DFT results

Task: estimate the DFT-r2SCAN result for TiPtPb (F-43m).
Answer: shear modulus μ 47 GPa and E 127 GPa

Q: What does DFT-PBEsol give for ScZr4Ru3 (P4/mmm)?
A: The shear modulus μ is 57 GPa and the E is 149 GPa.